crystal & symmetry & system & method & remark & result \\
\hline
TiSi$_2$(001) (C54, bare) vs. HfO$_2$ (amorphous, 6.7 OH/nm²) & - & initial uptake of tetrakis(dimethylamido)hafnium after the inhibitor butanethiol (100 Pa; a layer with a one-molecule gap in each cell wherever it stays), precursor partial pressure 10 Pa & transition-state theory on r²SCAN+rVV10 (no better than guessing on published processes) & this method missed its lab check on sticking probabilities; first steps on ideal surfaces, not a film's selectivity; one patch of a glass that a learned potential made; the slab has a lower form; this approach missed its lab check on selectivity; uptake on HfO2 is rough; uptake on TiSi2(001) is rough & log10 of the uptake rate on TiSi2(001) over that on HfO2 (150 °C) -29.4; log10 of the uptake rate on TiSi2(001) over that on HfO2 (250 °C) -25.7 \\
beta-Ga2O3 & C2/m & C on O's site, on the O site with 4 Ga neighbours at a mean 2.01 Å, net spin 1 μB at charge -1 and 0 μB at charge -2, in a metastable form at charge -1 & HISS & such barriers missed their lab check, and real ones can be far lower & classical capture barrier from the configuration-coordinate curves (electron capture at charge -1) 0.00 eV; Marcus capture barrier (electron capture at charge -1) 0.01 eV \\
gaseous IrS⁺ & - & quintet, cation of: iridium monosulfide & ωB97X-D3(BJ) & - & Hirshfeld charge on the Ir atom 0.74 e; Hirshfeld charge on the S atom 0.26 e; Hirshfeld spin population on the Ir atom 2.62; Hirshfeld spin population on the S atom 1.38 \\
clean TiN(100) surface & - & reaction [C6H13S]* + Ru(tmm)(CO)3 → [C6H13S]Ru(tmm)(CO)2* + CO (Ru(tmm)(CO)3 = tricarbonyl(trimethylenemethane)ruthenium) at a full inhibitor layer of hexanethiol (bound by HexSH → C6H13S* + ½ H2; 5.6 per nm²), less one molecule per cell,, 1.78 nm² supercell, gas pressure 10 Pa & transition-state theory on rev-vdW-DF2//r²SCAN+rVV10 & not checked against measurements; a higher saddle may lie on the way; an unconfirmed saddle; its electronic state is in doubt; other bonds change too; with estimated vibrations & log10 of the net rate per site in s⁻¹, ignoring competing reactions (150 °C) -35.7; log10 of the net rate per site in s⁻¹, ignoring competing reactions (250 °C) -29.3; log10 of the net rate per site in s⁻¹, ignoring competing reactions (350 °C) -25.0 \\
Be-doped wurtzite ZnO with Be on 8.33% of cation sites & - & (0001) film, equibiaxial strain -1%, one SQS realization, cell contents Zn$_{44}$Be$_4$O$_{48}$ & DFT (r2SCAN) & not checked against measurements & lattice constant a 3.156 Å; lattice constant c 5.186 Å \\
bare W(110) & - & ordered monolayer of the alkyne C8H6 (R-C≡CH → RCC* + ½ H2, R = phenyl) & BEEF-vdW on rev-vdW-DF2 geometries & not checked against measurements; a small difference, which magnifies errors & reaction energy per added molecule (on going from 3.54 to 4.04 per nm², negative if favourable) -3.1 eV; reaction energy per added molecule (on going from 4.04 to 4.72 per nm², negative if favourable) -2.7 eV \\
gaseous GaMe2(CH2Ph) & - & name: (benzyl)dimethylgallium & r²SCAN-D4//ωB97X-D3(BJ) & not checked against measurements & adiabatic ionization energy 7.20 eV; adiabatic electron affinity 0.37 eV; anion vertical detachment energy 1.07 eV \\
neutral Br atom interacting with a neutral Ru atom in vacuum & - & lowest-energy electronic solution found, vs. two non-interacting atoms & scalar-relativistic CCSD(T) & not checked against measurements & interaction energy (1.6 Å apart) 9.020 eV; interaction energy (1.8 Å apart) 1.180 eV; interaction energy (2 Å apart) -1.962 eV; interaction energy (2.2 Å apart) -3.020 eV \\